Simulation summary

Task: estimate the PBEsol on rescaled r2SCAN geometries result for a free-standing 1.88 nm thick (10-10) film of Ru [P63/mmc] (16 atomic layers, both faces Ru-terminated and cut 0.78 Å above the next layer) (remark: functionals differ widely on its moments).
Answer: largest atomic magnetic moment 0.15 μB, lowest atomic magnetic moment (negative if opposed to the largest) 0.00 μB and net sum of the atomic magnetic moments (per 16-atom cell) 0.38 μB

Q: What does RPBE on rescaled r2SCAN geometries give for a free-standing 0.58 nm diameter [2-1-10] nanowire of MoP [#187] (6 atoms per unit cell, composition Mo₃P₃) (remark: functionals differ widely on its moments; its moments gain little, and may vanish with more k-points)?
A: The largest atomic magnetic moment is 0.00 μB.

Q: What does DFT (r2SCAN) give for a free-standing 0.18 nm thick (010) film of TiSi [#62] (1 monolayer) (remark: partly reconstructed from the ideal cut; magnetic here, unlike the bulk, perhaps spuriously; functionals differ widely on its moments)?
A: The largest atomic magnetic moment is 0.81 μB, the lowest atomic magnetic moment (negative if opposed to the largest) is -0.81 μB and the net sum of the atomic magnetic moments (per 4-atom cell) is 0.00 μB.

Q: What does DFT (r2SCAN) give for cleavage on the (211) plane of TiN [#225] (both surfaces Ti–N terminated, initial interplanar distance 0.86 Å at the cleavage plane) (remark: r2SCAN probably overstates the clean faces' magnetism)?
A: The largest atomic magnetic moment (at a rigid opening of 1.4 Å) is 0.28 μB, the largest atomic magnetic moment (at a rigid opening of 1.9 Å) is 0.53 μB, the largest atomic magnetic moment (at a rigid opening of 2.6 Å) is 0.58 μB, the largest atomic magnetic moment (at a rigid opening of 3.6 Å) is 0.59 μB and the largest atomic magnetic moment (rigidly separated, far apart) is 0.60 μB.

Q: What does DFT (r2SCAN) give for a free-standing 0.44 nm diameter [111] nanowire of AlIr [#221] (6 atoms per unit cell, composition Al₃Ir₃) (remark: magnetic here, unlike the bulk, perhaps spuriously)?
A: The largest atomic magnetic moment is 0.43 μB, the lowest atomic magnetic moment (negative if opposed to the largest) is -0.01 μB and the net sum of the atomic magnetic moments (per 6-atom cell) is 1.26 μB.

Task: estimate the DFT (r2SCAN) result for cleavage on the (111) plane of AlCo [#221] (fracture surfaces ending in Al and Co layers respectively, originally 0.81 Å apart) (remark: r2SCAN probably overstates the clean faces' magnetism).
Answer: largest atomic magnetic moment (at a rigid opening of 0.45 Å) 0.92 μB, largest atomic magnetic moment (at a rigid opening of 0.6 Å) 1.08 μB, largest atomic magnetic moment (at a rigid opening of 0.8 Å) 1.25 μB, largest atomic magnetic moment (at a rigid opening of 1.05 Å) 1.38 μB, largest atomic magnetic moment (at a rigid opening of 1.4 Å) 1.48 μB and largest atomic magnetic moment (at a rigid opening of 1.9 Å) 1.57 μB

Task: estimate the PBEsol on rescaled r2SCAN geometries result for a free-standing 1.21 nm thick (110) film of Rh [#225] (number of atomic layers N = 9) (remark: functionals differ widely on its moments).
Answer: largest atomic magnetic moment 0.00 μB

Task: estimate the RPBE on rescaled r2SCAN geometries result for a free-standing 0.49 nm diameter [110] nanowire of RuAl [Pm-3m] (6 atoms per repeat, as Al3Ru3) (remark: partly reconstructed from the ideal cut; functionals differ widely on its moments; its moments gain little, and may vanish with more k-points; another spin state competes).
Answer: largest atomic magnetic moment 0.12 μB, lowest atomic magnetic moment (negative if opposed to the largest) 0.00 μB and net sum of the atomic magnetic moments (per 6-atom cell) 0.20 μB

Q: What does DFT (r2SCAN) give for cleavage on the (10-11) plane of Si₃N₄ [#176] (β-Si3N4-type structure, cut between atomic planes 0.26 Å apart, with N outermost on both sides)?
A: The largest atomic magnetic moment (at a rigid opening of 1.9 Å) is 0.52 μB, the largest atomic magnetic moment (at a rigid opening of 2.6 Å) is 0.54 μB, the largest atomic magnetic moment (at a rigid opening of 3.6 Å) is 0.55 μB and the largest atomic magnetic moment (rigidly separated, far apart) is 0.55 μB.

Task: estimate the RPBE on rescaled r2SCAN geometries result for a free-standing 1.21 nm thick (100) film of NbAs [#109] (number of atomic layers N = 7) (remark: functionals differ widely on its moments).
Answer: largest atomic magnetic moment 0.31 μB, lowest atomic magnetic moment (negative if opposed to the largest) -0.05 μB and net sum of the atomic magnetic moments (per 28-atom cell) 0.67 μB

Task: estimate the RPBE on rescaled r2SCAN geometries result for a free-standing 1.17 nm thick (100) film of NbP [#109] (number of atomic layers N = 7) (remark: functionals differ widely on its moments).
Answer: largest atomic magnetic moment 0.32 μB, lowest atomic magnetic moment (negative if opposed to the largest) -0.04 μB and net sum of the atomic magnetic moments (per 28-atom cell) 0.56 μB

Task: estimate the r2SCAN on rescaled PBEsol geometries result for a free-standing 0.69 nm thick (100) film of Co [Fm-3m] (4 atomic layers) (remark: a lower magnetic state may have been missed).
Answer: largest atomic magnetic moment 1.98 μB, lowest atomic magnetic moment (negative if opposed to the largest) 1.85 μB and net sum of the atomic magnetic moments (per 4-atom cell) 7.66 μB